First-principles data

According to PBE+U, ordered Ba<sub>0.75</sub>Ca<sub>0.25</sub>VO<sub>3</sub> (Pmmm) has a net spin moment of 0.20 μ_B/atom.